First-principles data

optB88-vdW//rev-vdW-DF2 predicts that the reaction SiH2I2* → SiHI2* + H* on Si-terminated NbSi2(10-12) precovered with 3.9 N(CH3)2 per nm² (1.53 nm² cell) (remark: the same calculation in rev-vdW-DF2 missed its lab check on clean surfaces' barriers; the surface itself rearranges; a bond is so stretched that an adsorbate may be little more than its pieces; the layer rearranges into a higher form than its reference, and a lower one may exist; an adsorbed state may be short-lived; only an estimate, as no saddle converged) has an ETS − E(separately adsorbed products) of 1.18 eV.
r2SCAN+rVV10//rev-vdW-DF2 gives the dissociation of adsorbed CH4 into adsorbed CH3 and adsorbed H on the Si-terminated (011) surface of IrSi (b < a < c setting) precovered with 10.2 F per nm² (1.57 nm² cell) (remark: the same calculation in rev-vdW-DF2 missed its lab check on clean surfaces' barriers; the surface itself rearranges; the layer rearranges into a lower form than its reference; an adsorbed state may be short-lived; the layer has a lower arrangement that the search missed; the search may have missed a lower arrangement of the layer; may include a further rebuilding of the surface; the products may have a lower form, or attract; a reactant or product has no intact minimum) an ETS − E(separately adsorbed products) of 0.59 eV.
rev-vdW-DF2 gives MoBr2(ads) → MoBr(ads) + Br(ads) on MoSi2(112) (tetragonal, Si termination, O precoverage 12.1 nm⁻²) (1.24 nm² cell) (remark: this method missed its lab check on clean surfaces' barriers; the surface itself rearranges; the layer rearranges into a higher form than its reference, and a lower one may exist; the layer has a lower arrangement that the search missed; the saddle has no imaginary mode on a rigid slab; may include a further rebuilding of the surface) an ETS − E(separately adsorbed products) of 1.05 eV.
r2SCAN+rVV10//rev-vdW-DF2 predicts that SiHCl3(ads) → SiHCl2(ads) + Cl(ads) on Mo3Si(110) (Si termination, Br precoverage 7.4 nm⁻²) (1.35 nm² cell) (remark: the same calculation in rev-vdW-DF2 missed its lab check on clean surfaces' barriers; an adsorbed state may be short-lived; the barrier may be too high, as the path starts above the reactants' lowest state; the layer rearranges into a higher form than its reference, and a lower one may exist; a lower path may have been missed) has an ETS − E(separately adsorbed products) of 0.65 eV.
rev-vdW-DF2 gives the reaction SiH2I2* → SiH2I* + I* on Ni-terminated δ-Ni2Si(100) (axes b < a < c) precovered with 22.9 Ni per nm² (1.05 nm² cell) (remark: this method missed its lab check on clean surfaces' barriers; an adsorbed state may be short-lived; the saddle is mainly another motion than the bond's breaking; further bonds break past the saddle) an ETS − E(separately adsorbed products) of 2.58 eV.
rev-vdW-DF2 predicts that SiH3Cl(ads) → SiH2Cl(ads) + H(ads) on Me-amd-precovered (3.2 nm⁻²) Co/Si-terminated CoSi(100) (1.56 nm² cell, Me-amd: N,N'-dimethylacetamidinate) (remark: this method missed its lab check on clean surfaces' barriers; the layer rearranges into a lower form than its reference; the layer has a lower arrangement that the search missed; the surface itself rearranges; the layer rearranges into a higher form than its reference, and a lower one may exist) has an ETS − E(separately adsorbed products) of 0.81 eV.